Calculated properties

formula, space group, theory, shear modulus μ [GPa], Young's modulus E [GPa]
Al1 C1 O1 Sc1, "R-3m, #166", DFT-r2SCAN, 130, 316